Relaxed structures from a DFT study of these cases:
- an Al dangling bond (backed by three N) with added F near the interface of Si3N4 on the polar faces of Al0.25Ga0.75N
- an Al dangling bond (backed by three N) near the interface of Si3N4 on the polar faces of Al0.25Ga0.75N

They can include metastable forms and reference structures, such as a clean host or a free molecule. Learned potentials proposed many of the starting structures, and made any amorphous part.

A periodic cell (Al20FGa55H21N146Si50, charge +2, net moment 1 μB), relaxed in HSE06:
293
Lattice="11.4786 0 0 -0.4415 11.4701 0 -0.3003 -0.2072 23.7841" pbc="T T T"
H 7.259 10.342 0.007
N 10.185 1.216 0.47
N 0.018 6.645 0.523
N 9.175 4.412 0.665
N 6.093 5.025 0.725
N 6.988 1.987 0.796
N 3.84 2.717 0.799
N 0.732 3.532 0.816
N 2.097 8.927 0.836
N 10.542 9.704 0.808
N 4.296 11.081 0.759
N 1.626 0.451 0.94
N 8.264 7.379 0.892
N 5.223 8.075 0.858
N 7.452 10.434 0.994
Ga 8.742 2.5 1.223
Al 0.377 1.689 1.347
Ga 10.085 7.89 1.291
Al 9.227 10.991 1.301
Ga 6.525 0.285 1.41
Ga 3.36 0.889 1.413
Ga 5.691 3.196 1.378
Ga 2.527 3.968 1.423
Ga 10.937 4.886 1.376
Ga 7.842 5.573 1.423
N 3.07 5.825 1.423
Al 4.869 6.309 1.385
Ga 1.693 7.122 1.363
Al 0.803 10.236 1.406
Ga 6.97 8.656 1.528
Ga 3.881 9.349 1.48
N 8.788 2.52 3.242
N 9.2 10.963 3.223
N 0.338 1.8 3.269
N 10.981 4.872 3.297
Al 3.285 5.622 3.325
N 5.001 6.317 3.311
N 9.985 7.906 3.258
N 0.802 10.176 3.314
N 6.514 0.209 3.362
N 3.495 0.919 3.371
N 5.669 3.317 3.352
N 2.608 3.909 3.383
N 7.87 5.541 3.353
N 1.416 7.377 3.382
N 6.897 8.641 3.439
N 3.856 9.3 3.409
Ga 1.664 0.512 3.916
Ga 10.087 1.253 3.935
Ga 7.008 2.005 3.921
Ga 9.218 4.269 3.942
Ga 10.506 9.685 3.926
Ga 3.946 2.679 3.997
Ga 0.811 3.545 3.971
Al 6.168 5.025 3.969
Ga -0.292 6.644 4.024
Ga 8.254 7.365 3.967
Al 5.188 8.069 4.006
Al 2.086 9.053 4.039
Ga 7.439 10.448 3.96
Ga 4.352 11.128 4.03
N 2.194 6.703 4.316
N 1.689 0.491 5.894
N 10.09 1.23 5.889
N 6.991 1.954 5.898
N 3.923 2.716 5.939
N 0.789 3.563 5.926
N 9.271 4.287 5.893
N 6.134 5.02 5.859
N -0.101 6.567 5.936
N 8.308 7.363 5.907
N 5.163 8.105 5.89
N 2.145 8.94 5.909
N 10.521 9.663 5.877
N 7.415 10.458 5.913
N 4.38 11.111 5.98
F 3.121 5.708 6.288
Al 1.68 7.141 6.311
Al 6.55 0.212 6.545
Ga 8.761 2.493 6.527
Al 10.979 4.806 6.549
Ga 7.926 5.547 6.511
Ga 6.982 8.669 6.519
Ga 3.464 0.911 6.588
Ga 0.354 1.724 6.578
Ga 5.691 3.236 6.569
Ga 5.048 6.365 6.642
Ga 10.077 7.904 6.561
Al 3.885 9.369 6.551
Ga 0.796 10.187 6.582
Ga 9.198 10.923 6.554
Ga 2.528 3.765 6.663
N 1.741 7.078 8.265
N 6.537 0.21 8.442
N 11.002 4.78 8.428
N 7.835 5.544 8.436
N 3.93 9.318 8.423
N 3.428 0.987 8.537
N 0.416 1.696 8.534
N 8.761 2.498 8.46
N 5.637 3.275 8.509
N 2.615 3.967 8.537
N 4.862 6.308 8.52
N 10.103 7.911 8.483
N 6.945 8.622 8.451
N 0.839 10.19 8.532
N 9.209 10.912 8.497
Ga -0.018 6.605 9.006
Ga 8.316 7.353 9.039
Ga 10.085 1.227 9.132
Ga 6.992 1.985 9.12
Ga 9.208 4.302 9.052
Al 6.134 5.006 9.105
Ga 3.012 5.817 9.077
Al 5.232 8.102 9.076
Ga 2.149 8.834 9.091
Ga 7.43 10.408 9.108
Ga 4.316 11.121 9.095
Al 1.718 0.446 9.194
Al 3.921 2.727 9.162
Ga 0.824 3.5 9.188
Ga 10.554 9.694 9.217
N -0.004 6.635 10.93
N 8.345 7.372 10.935
N 5.218 8.079 10.94
N 3.917 2.748 11.037
N 9.202 4.307 10.964
N 6.139 4.984 10.976
N 2.969 5.833 11.018
N 4.269 11.036 11.022
N 1.688 0.444 11.102
N 10.072 1.287 11.064
N 7.047 1.971 11.076
N 2.18 8.791 11.059
N 7.435 10.404 11.059
N 0.821 3.486 11.155
N 10.557 9.748 11.218
Ga 10.973 4.867 11.543
Ga 6.47 0.159 11.615
Al 8.795 2.573 11.598
Ga 7.87 5.613 11.611
Ga 4.786 6.261 11.573
Ga 10.107 7.89 11.609
Ga 6.992 8.59 11.588
Al 3.924 9.254 11.619
Ga 3.474 0.948 11.742
Al 0.354 1.693 11.677
Ga 5.682 3.213 11.674
Al 1.675 7.063 11.679
Ga 2.613 4.05 11.8
Ga 9.133 11.021 11.786
Ga 0.946 10.101 11.875
H 0.229 1.479 13.249
H 3.681 1.093 13.315
N 6.106 0.026 13.441
N 8.952 2.941 13.396
N 10.805 5.194 13.461
N 8.085 5.761 13.513
N 5.013 6.098 13.462
N 1.397 7.148 13.545
N 9.997 7.803 13.496
N 6.985 8.268 13.463
N 4.06 8.682 13.559
N 2.961 4.277 13.665
N 9.033 -0.003 13.814
N 5.586 3.133 13.752
N 1.578 9.823 13.809
H -0.009 4.529 13.884
Si 9.162 4.56 13.947
H 6.555 3.391 13.972
Si 8.403 7.404 14.019
H 4.264 9.614 13.954
Si -0.208 6.834 14.121
Si 5.493 7.607 14.051
Si 4.559 4.649 14.229
H 0.461 2.642 14.318
Si 2.387 8.338 14.318
H 9.331 10.977 14.372
Si 5.633 1.351 14.482
Si 6.969 11.189 14.501
Si 8.857 1.723 14.582
N 0.565 3.388 15.013
Si 2.184 3.902 15.132
Si 0.908 10.602 15.107
N 7.282 1.383 15.168
N 1.541 0.803 15.378
N 10.684 10.651 15.528
N 9.218 4.312 15.611
N 3.382 2.744 15.713
N 8.472 7.852 15.719
N 4.673 0.475 15.78
N 10.116 1.836 15.776
N 5.694 7.649 15.759
N 6.595 10.173 15.793
N -0.378 6.787 15.87
Si 10.632 3.456 16.036
N 4.711 4.837 15.957
N 2.814 8.044 16.007
Si -0.08 0.806 16.136
Si 3.036 1.182 16.146
H 9.053 5.102 16.219
N 1.954 5.252 16.256
Si 7.041 8.585 16.293
Si 4.378 7.93 16.748
N 1.292 10.02 16.743
Si 4.543 3.346 16.85
Si 9.814 7.581 16.75
Si 5.277 10.862 16.78
H 6.426 2.062 16.931
Si 0.5 5.75 17.008
Si 3.445 5.396 17.058
Si -0.357 10.195 17.146
Si 2.516 9.163 17.442
N 4.248 9.574 17.381
N 11.082 4.215 17.477
N 5.699 2.362 17.586
H 6.816 6.049 17.696
N 2.595 1.359 17.79
N 10.311 8.912 17.791
N -0.134 0.309 17.86
N 9.411 6.43 17.945
N 6.855 0.117 18.032
N 4.055 6.706 17.955
N 7.088 8.765 18.008
N 3.504 4.011 18.069
H 2.024 0.627 18.183
N 0.612 6.743 18.445
H 8.776 2.145 18.481
Si 7.939 5.994 18.647
Si 7.377 10.357 18.729
Si 2.672 2.735 18.791
Si 10.076 3.891 18.91
Si 5.921 1.273 19.003
N 9.659 2.209 18.98
N 8.367 4.43 19.197
Si 10.575 6.516 19.226
N 2.115 8.849 19.183
Si 10.369 0.682 19.265
N 8.983 10.67 19.356
Si 10.117 9.298 19.486
Si 6.506 8.123 19.564
Si 4.279 6.285 19.667
N 4.987 -0.065 19.808
N 1.298 3.036 19.823
Si 1.613 7.27 19.78
N 10.939 4.984 19.947
N 3.798 2.303 19.991
N 5.434 4.912 20.034
N 2.571 5.866 20.137
N 7.502 6.861 20.101
N 4.9 7.927 20.123
N 6.393 2.483 20.223
N 9.905 7.775 20.174
N 6.644 9.752 20.169
Si 7.111 4.048 20.274
N 2.142 0.318 20.357
N -0.021 9.887 20.447
Si 1.721 10.063 20.418
Si 1.14 4.667 20.46
Si 3.775 0.734 20.638
Si 4.894 3.371 20.593
Si 4.79 9.737 20.642
Si 1.132 1.6 20.892
N 10.993 0.937 20.995
H -0.379 10.7 20.961
Si 8.691 7.379 21.309
N 0.705 7.372 21.406
H 0.162 8.234 21.35
N 3.144 9.883 21.518
Si 7.268 10.086 21.761
N 8.377 0.273 22.015
N 7.356 4.316 22.018
N 0.796 4.842 22.195
N 9.543 6.03 22.211
N 8.202 8.737 22.186
H 7.566 0.83 22.3
N 4.076 0.938 22.32
Si 9.812 1.254 22.349
N 4.502 3.655 22.256
N 5.537 10.142 22.257
N 1.667 2.301 22.387
N 10.111 3.038 22.371
H 5.466 6.146 22.386
Si -0.177 6.244 22.458
Si 8.961 4.407 22.668
Si 5.78 4.745 22.743
Si 4.054 10.825 22.784
Si 3.426 2.407 22.854
Si 0.36 3.35 22.864
H 4.975 7.979 23.627
H 1.855 8.723 23.598
H 10.191 9.485 23.569
H 7.897 7.342 23.666

A periodic cell (Al20FGa55H21N146Si50, charge +2, net moment 1 μB), relaxed in HSE06:
293
Lattice="11.4786 0 0 -0.4415 11.4701 0 -0.3003 -0.2072 23.7841" pbc="T T T"
N 10.195 1.206 0.461
N 0.027 6.63 0.505
N 9.184 4.403 0.659
N 6.097 5.037 0.747
N 6.992 1.993 0.803
N 3.844 2.713 0.804
N 0.735 3.516 0.808
N 2.138 8.93 0.81
N 10.571 9.69 0.817
N 4.312 11.082 0.765
N 8.302 7.381 0.894
N 5.252 8.054 0.896
N 1.642 0.43 0.959
N 7.474 10.449 0.986
Ga 8.75 2.495 1.226
Al 0.386 1.668 1.341
Ga 1.694 7.143 1.324
Ga 10.125 7.875 1.315
Al 9.256 10.982 1.299
Ga 6.537 0.288 1.414
Ga 3.373 0.888 1.423
Ga 5.694 3.201 1.378
Ga 2.533 3.959 1.42
Ga 10.947 4.872 1.378
Ga 7.866 5.577 1.412
N 3.087 5.815 1.437
Al 4.853 6.293 1.43
Al 0.836 10.209 1.42
Ga 7.014 8.666 1.511
Ga 3.912 9.347 1.486
N 8.788 2.513 3.247
N 9.241 10.947 3.218
N 0.33 1.729 3.261
N 5.657 3.347 3.348
N 10.982 4.843 3.3
N 7.92 5.545 3.336
Al 2.725 5.746 3.331
N 1.575 7.179 3.33
N 10.071 7.868 3.278
N 0.87 10.086 3.329
N 6.523 0.213 3.366
N 3.498 0.966 3.377
N 2.481 3.926 3.376
N 5.187 6.44 3.393
N 7.009 8.685 3.42
N 3.898 9.312 3.415
Ga 1.686 0.453 3.907
Ga 10.083 1.232 3.938
Ga 6.997 2.011 3.92
Ga 9.242 4.266 3.947
Ga 10.549 9.66 3.925
Ga 3.903 2.765 3.987
Ga 0.74 3.462 3.976
Al 6.278 4.986 4.001
Ga -0.129 6.623 4.004
Ga 8.326 7.364 3.969
Al 5.323 8.251 4.044
Al 2.128 8.852 4.001
Ga 7.488 10.482 3.964
Ga 4.342 11.163 4.031
N 4.192 6.152 4.339
N 1.697 0.468 5.889
N 10.083 1.224 5.89
N 6.981 1.958 5.893
N 3.898 2.771 5.929
N 0.744 3.519 5.93
N 9.277 4.286 5.897
N 6.218 5.002 5.861
N 8.326 7.37 5.906
N 5.248 8.217 5.898
N 2.165 8.827 5.904
N 10.538 9.659 5.88
N 7.437 10.481 5.916
N -0.084 6.565 5.951
N 4.366 11.133 5.979
F 2.617 5.799 6.184
Ga 4.97 6.374 6.371
Al 6.551 0.217 6.541
Ga 8.756 2.494 6.524
Ga 7.948 5.56 6.528
Ga 7.024 8.692 6.539
Al 3.893 9.377 6.545
Ga 3.459 0.941 6.577
Ga 0.346 1.696 6.581
Ga 5.686 3.251 6.559
Al 10.973 4.796 6.556
Al 1.553 7.198 6.592
Ga 10.077 7.9 6.555
Ga 0.822 10.164 6.562
Ga 9.213 10.924 6.561
Ga 2.474 3.786 6.651
N 4.802 6.309 8.346
N 6.532 0.216 8.438
N 10.988 4.788 8.439
N 7.832 5.558 8.443
N 1.691 7.115 8.425
N 3.908 9.331 8.417
N 3.419 1.001 8.527
N 0.407 1.697 8.538
N 8.751 2.501 8.458
N 5.623 3.28 8.495
N 2.594 3.984 8.525
N 10.095 7.917 8.486
N 6.946 8.63 8.461
N 0.839 10.195 8.523
N 9.207 10.914 8.503
Al 6.096 5.036 9.034
Ga 8.308 7.363 9.046
Al 5.211 8.085 9.01
Ga 10.074 1.23 9.135
Ga 6.979 1.995 9.112
Al 3.906 2.741 9.146
Ga 9.19 4.303 9.058
Ga 3.014 5.823 9.075
Ga -0.072 6.6 9.074
Ga 2.146 8.877 9.149
Ga 7.423 10.414 9.112
Ga 4.312 11.132 9.085
Al 1.712 0.453 9.189
Ga 0.81 3.504 9.191
Ga 10.552 9.699 9.22
N 6.115 5.003 10.925
N 8.338 7.377 10.94
N 5.201 8.068 10.895
N 3.901 2.755 11.024
N 9.187 4.308 10.968
N 2.961 5.835 11.017
N -0.031 6.634 10.975
N 4.261 11.04 11.014
N 1.681 0.446 11.1
N 10.06 1.29 11.066
N 7.033 1.98 11.069
N 2.172 8.804 11.092
N 7.423 10.408 11.061
N 0.808 3.488 11.158
N 10.552 9.753 11.224
Ga 6.46 0.166 11.61
Al 8.78 2.574 11.599
Ga 5.668 3.23 11.646
Ga 10.954 4.859 11.563
Ga 7.848 5.615 11.596
Ga 4.775 6.264 11.566
Ga 10.089 7.9 11.628
Ga 6.971 8.588 11.572
Al 3.926 9.254 11.612
Ga 3.467 0.954 11.732
Al 0.344 1.693 11.676
Al 1.665 7.065 11.686
Ga 2.602 4.053 11.798
Ga 9.122 11.024 11.788
Ga 0.938 10.112 11.895
H 0.222 1.473 13.248
H 3.678 1.102 13.306
N 6.096 0.026 13.436
N 8.94 2.941 13.398
N 10.789 5.193 13.474
N 8.069 5.759 13.503
N 5.007 6.095 13.453
N 9.983 7.806 13.509
N 6.971 8.267 13.452
N 1.387 7.149 13.551
N 4.055 8.68 13.553
N 5.576 3.136 13.737
N 2.95 4.276 13.663
N 9.023 -0.003 13.815
N 1.571 9.826 13.818
H -0.026 4.528 13.902
Si 9.144 4.56 13.949
H 4.261 9.611 13.947
H 6.546 3.392 13.954
Si 8.386 7.402 14.016
Si 5.483 7.605 14.047
Si -0.219 6.835 14.126
Si 4.551 4.646 14.223
H 0.451 2.641 14.319
Si 2.379 8.339 14.319
H 9.321 10.976 14.372
Si 5.62 1.352 14.474
Si 6.957 11.188 14.498
Si 8.846 1.722 14.583
N 0.555 3.386 15.015
Si 2.175 3.9 15.131
Si 0.9 10.604 15.115
N 7.269 1.383 15.165
N 1.532 0.804 15.384
N 10.675 10.651 15.532
N 9.202 4.311 15.614
N 3.376 2.743 15.711
N 8.458 7.846 15.718
N 4.665 0.475 15.777
N 10.105 1.835 15.777
N 5.684 7.647 15.755
N 6.585 10.172 15.79
N -0.387 6.785 15.873
Si 10.619 3.456 16.036
N 4.704 4.835 15.952
N 2.807 8.045 16.007
Si -0.091 0.807 16.14
Si 3.03 1.181 16.147
H 9.042 5.101 16.223
N 1.946 5.25 16.256
Si 7.03 8.583 16.291
Si 9.803 7.579 16.749
Si 4.37 7.929 16.747
N 1.283 10.02 16.75
Si 4.538 3.345 16.847
Si 5.269 10.862 16.778
H 6.419 2.057 16.93
Si 0.492 5.747 17.008
Si 3.439 5.394 17.056
Si -0.367 10.194 17.149
Si 2.51 9.162 17.444
N 4.242 9.574 17.381
N 11.072 4.213 17.477
N 5.694 2.36 17.586
H 6.809 6.044 17.695
N 2.597 1.356 17.793
N 10.3 8.91 17.79
N -0.141 0.309 17.863
N 9.403 6.428 17.944
N 6.85 0.116 18.031
N 4.05 6.704 17.953
N 7.079 8.763 18.006
N 3.501 4.008 18.067
H 2.027 0.623 18.187
N 0.606 6.742 18.443
H 8.759 2.143 18.503
Si 7.932 5.99 18.646
Si 7.371 10.355 18.727
Si 2.67 2.733 18.793
Si 10.069 3.888 18.912
Si 5.919 1.273 19.003
N 9.651 2.207 18.985
N 8.36 4.428 19.201
Si 10.568 6.513 19.224
N 2.113 8.844 19.184
Si 10.363 0.679 19.267
N 8.977 10.666 19.356
Si 10.111 9.295 19.486
Si 6.499 8.12 19.562
Si 4.272 6.282 19.666
N 4.985 -0.064 19.811
N 1.292 3.03 19.82
Si 1.607 7.266 19.778
N 10.935 4.982 19.944
N 3.79 2.306 20.002
N 5.426 4.911 20.037
N 2.565 5.861 20.132
N 7.495 6.858 20.099
N 4.893 7.924 20.122
N 6.388 2.483 20.226
N 9.899 7.772 20.172
N 6.639 9.748 20.168
Si 7.103 4.05 20.279
N 2.142 0.313 20.357
N -0.024 9.882 20.445
Si 1.719 10.058 20.419
Si 1.136 4.661 20.455
Si 3.773 0.733 20.641
Si 4.89 3.371 20.601
Si 4.786 9.734 20.644
Si 1.131 1.594 20.89
N 10.992 0.93 20.994
H -0.381 10.695 20.959
Si 8.686 7.373 21.307
H 0.158 8.228 21.348
N 0.7 7.365 21.402
N 3.142 9.881 21.522
Si 7.265 10.079 21.759
N 8.374 0.269 22.009
N 7.349 4.316 22.026
N 0.793 4.832 22.188
N 9.538 6.022 22.203
N 8.197 8.73 22.185
H 7.561 0.831 22.274
N 4.076 0.935 22.324
Si 9.811 1.247 22.346
N 4.503 3.655 22.267
N 5.536 10.137 22.257
N 1.666 2.292 22.387
N 10.107 3.03 22.363
H 5.461 6.149 22.394
Si -0.182 6.234 22.45
Si 8.96 4.4 22.664
Si 5.776 4.751 22.757
Si 4.057 10.822 22.788
Si 3.424 2.404 22.857
Si 0.357 3.341 22.86
H 1.908 8.747 23.573
H 10.229 9.466 23.578
H 7.952 7.35 23.668
H 4.996 7.927 23.662
H 6.987 10.18 23.782

A periodic cell (Al20FGa55H21N146Si50, charge +1), relaxed in HSE06:
293
Lattice="11.4786 0 0 -0.4415 11.4701 0 -0.3003 -0.2072 23.7841" pbc="T T T"
H 7.288 10.316 0.016
N 10.192 1.208 0.473
N 0.011 6.641 0.514
N 9.173 4.406 0.665
N 6.094 5.015 0.728
N 6.99 1.978 0.791
N 3.839 2.718 0.806
N 0.742 3.528 0.821
N 2.104 8.927 0.82
N 10.556 9.697 0.829
N 4.3 11.081 0.76
N 1.63 0.436 0.948
N 8.262 7.373 0.897
N 5.227 8.064 0.861
N 7.462 10.422 1.003
Ga 8.742 2.493 1.234
Ga 10.083 7.884 1.313
Al 9.239 10.979 1.319
Ga 6.532 0.275 1.416
Ga 3.36 0.886 1.429
Al 0.389 1.681 1.36
Ga 5.694 3.187 1.388
Ga 2.541 3.991 1.447
Ga 10.941 4.879 1.383
Ga 7.841 5.569 1.433
N 3.068 5.838 1.424
Al 4.863 6.297 1.407
Ga 1.681 7.13 1.381
Al 0.825 10.219 1.448
Ga 6.964 8.644 1.548
Ga 3.881 9.341 1.482
N 8.788 2.506 3.247
N 9.21 10.953 3.235
N 0.349 1.787 3.278
N 10.964 4.837 3.297
N 5.011 6.3 3.306
N 1.334 7.367 3.308
N 9.967 7.896 3.269
N 6.518 0.202 3.365
N 3.5 0.931 3.38
N 5.677 3.305 3.356
N 2.609 3.942 3.397
N 7.871 5.529 3.359
Al 3.229 5.707 3.377
N 3.875 9.313 3.399
N 0.844 10.148 3.35
N 6.885 8.63 3.454
Ga 1.676 0.48 3.929
Ga 10.097 1.244 3.939
Ga 7.008 1.994 3.927
Ga 9.217 4.259 3.945
Ga 10.537 9.666 3.928
Ga 3.94 2.698 3.996
Ga 0.818 3.543 3.971
Al 6.163 5.019 3.967
Ga -0.254 6.624 3.991
Ga 8.252 7.359 3.974
Al 5.155 8.05 4.01
Ga 7.442 10.435 3.963
Ga 4.345 11.119 4.026
Al 2.128 8.89 4.054
N 2.323 6.872 4.378
N 1.687 0.513 5.907
N 10.09 1.233 5.895
N 6.994 1.954 5.905
N 3.926 2.719 5.943
N 0.789 3.569 5.931
N 9.271 4.285 5.899
N 6.139 5.019 5.862
N -0.105 6.571 5.922
N 8.303 7.364 5.915
N 5.157 8.109 5.901
N 10.518 9.669 5.885
N 7.413 10.459 5.919
N 2.132 8.995 5.954
N 4.383 11.12 5.983
Al 1.695 7.16 6.236
F 3.169 5.673 6.304
Al 6.549 0.213 6.543
Ga 8.762 2.495 6.527
Al 10.984 4.82 6.538
Ga 7.926 5.548 6.508
Ga 10.084 7.901 6.545
Ga 6.974 8.668 6.514
Ga 3.464 0.916 6.583
Ga 0.354 1.737 6.577
Ga 5.692 3.239 6.566
Ga 5.043 6.364 6.636
Al 3.873 9.38 6.553
Ga 0.794 10.206 6.582
Ga 9.198 10.922 6.55
Ga 2.532 3.778 6.654
N 1.747 7.077 8.245
N 6.537 0.214 8.446
N 11.002 4.785 8.425
N 7.837 5.546 8.438
N 3.935 9.324 8.431
N 3.428 0.991 8.541
N 0.415 1.702 8.541
N 8.761 2.501 8.465
N 5.638 3.278 8.512
N 2.615 3.969 8.538
N 4.867 6.312 8.523
N 10.105 7.914 8.478
N 6.947 8.625 8.454
N 0.833 10.201 8.545
N 9.207 10.916 8.499
Ga 9.211 4.307 9.046
Ga -0.008 6.612 8.986
Ga 8.32 7.357 9.029
Ga 10.086 1.23 9.128
Ga 6.992 1.988 9.116
Al 6.135 5.011 9.1
Ga 3.012 5.824 9.062
Al 5.234 8.104 9.07
Ga 2.145 8.834 9.067
Ga 7.429 10.409 9.101
Ga 4.315 11.126 9.092
Al 1.717 0.452 9.194
Al 3.92 2.731 9.157
Ga 0.825 3.506 9.179
Ga 10.553 9.696 9.208
N -0.004 6.64 10.921
N 8.346 7.374 10.931
N 5.219 8.081 10.939
N 3.916 2.753 11.037
N 9.203 4.31 10.962
N 6.139 4.987 10.975
N 2.969 5.837 11.014
N 4.268 11.041 11.024
N 1.69 0.451 11.109
N 10.073 1.29 11.065
N 7.046 1.973 11.077
N 2.178 8.794 11.051
N 7.434 10.406 11.058
N 0.821 3.491 11.154
N 10.556 9.751 11.218
Ga 10.974 4.873 11.532
Ga 6.47 0.16 11.61
Al 8.795 2.575 11.593
Ga 7.871 5.616 11.603
Ga 4.784 6.264 11.565
Ga 10.108 7.892 11.601
Ga 6.992 8.592 11.582
Al 3.921 9.256 11.607
Ga 3.477 0.954 11.739
Al 0.354 1.699 11.674
Ga 5.682 3.217 11.667
Al 1.674 7.068 11.669
Ga 2.612 4.057 11.791
Ga 9.134 11.022 11.776
Ga 0.946 10.104 11.863
H 0.228 1.492 13.247
H 3.704 1.107 13.317
N 6.103 0.024 13.439
N 8.95 2.943 13.394
N 10.803 5.197 13.455
N 8.084 5.763 13.509
N 5.01 6.1 13.458
N 1.395 7.15 13.541
N 9.995 7.805 13.492
N 6.984 8.27 13.46
N 4.057 8.682 13.555
N 2.957 4.279 13.661
N 9.029 0 13.815
N 5.582 3.135 13.75
N 1.576 9.824 13.808
H -0.01 4.531 13.875
Si 9.161 4.562 13.941
H 4.261 9.615 13.946
H 6.55 3.391 13.972
Si 8.401 7.406 14.014
Si 5.49 7.609 14.045
Si -0.21 6.836 14.116
Si 4.556 4.65 14.224
H 0.457 2.644 14.311
Si 2.384 8.34 14.313
H 9.327 10.979 14.37
Si 5.622 1.35 14.473
Si 6.965 11.192 14.499
Si 8.852 1.724 14.578
N 0.562 3.388 15.009
Si 2.18 3.904 15.127
Si 0.905 10.602 15.105
N 7.275 1.386 15.164
N 1.536 0.803 15.377
N 10.681 10.651 15.529
N 9.216 4.314 15.606
N 3.376 2.744 15.709
N 8.47 7.854 15.716
N 4.668 0.474 15.778
N 10.112 1.837 15.774
N 5.691 7.651 15.755
N 6.591 10.175 15.791
N -0.381 6.788 15.867
Si 10.629 3.457 16.031
N 4.706 4.837 15.953
N 2.81 8.044 16.004
Si -0.085 0.806 16.135
Si 3.031 1.182 16.143
H 9.053 5.103 16.215
N 1.949 5.253 16.253
Si 7.038 8.586 16.29
Si 9.812 7.581 16.748
Si 4.375 7.93 16.745
N 1.289 10.021 16.743
Si 4.537 3.347 16.846
Si 5.273 10.863 16.778
H 6.419 2.061 16.926
Si 0.496 5.75 17.006
Si 3.441 5.397 17.056
Si -0.36 10.196 17.146
Si 2.512 9.161 17.442
N 4.245 9.574 17.378
N 11.078 4.215 17.473
N 5.692 2.362 17.581
H 6.817 6.049 17.69
N 2.589 1.36 17.786
N 10.307 8.913 17.789
N -0.138 0.31 17.859
N 9.409 6.43 17.943
N 6.85 0.12 18.03
N 4.052 6.706 17.952
N 7.085 8.767 18.005
N 3.498 4.01 18.064
H 2.025 0.625 18.184
N 0.609 6.744 18.441
H 8.769 2.143 18.491
Si 7.936 5.993 18.645
Si 7.372 10.359 18.728
Si 2.67 2.734 18.791
Si 10.073 3.89 18.908
Si 5.912 1.276 19.002
N 9.658 2.209 18.978
N 8.364 4.429 19.193
Si 10.573 6.515 19.227
N 2.112 8.847 19.181
Si 10.368 0.682 19.27
N 8.98 10.671 19.353
Si 10.112 9.298 19.485
Si 6.503 8.125 19.564
Si 4.277 6.283 19.666
N 4.983 -0.065 19.803
N 1.299 3.034 19.824
Si 1.608 7.268 19.782
N 10.938 4.982 19.941
N 3.806 2.298 19.979
N 5.43 4.909 20.026
N 2.569 5.865 20.132
N 7.498 6.859 20.096
N 4.897 7.926 20.12
N 6.393 2.483 20.219
N 9.899 7.775 20.17
N 6.641 9.753 20.167
Si 7.109 4.048 20.276
N 2.14 0.319 20.355
N -0.023 9.887 20.441
Si 1.72 10.063 20.418
Si 1.136 4.664 20.464
Si 3.773 0.732 20.64
Si 4.893 3.37 20.594
Si 4.786 9.74 20.644
Si 1.13 1.599 20.897
N 10.992 0.934 20.997
H -0.381 10.699 20.957
Si 8.688 7.374 21.311
H 0.155 8.228 21.346
N 0.697 7.365 21.398
N 3.142 9.887 21.515
Si 7.264 10.087 21.763
N 8.377 0.272 22.019
N 7.354 4.311 22.017
N 0.79 4.838 22.192
N 9.538 6.023 22.201
N 8.196 8.735 22.177
H 7.571 0.821 22.331
N 4.075 0.939 22.318
N 4.5 3.652 22.253
N 5.533 10.144 22.252
Si 9.814 1.25 22.365
N 1.669 2.299 22.387
N 10.114 3.034 22.374
H 5.468 6.135 22.382
Si -0.182 6.241 22.469
Si 8.959 4.401 22.673
Si 5.779 4.738 22.754
Si 4.053 10.827 22.792
Si 3.425 2.405 22.866
Si 0.364 3.347 22.876
H 4.98 7.958 23.63
H 1.862 8.736 23.584
H 10.231 9.484 23.59
H 7.892 7.332 23.672
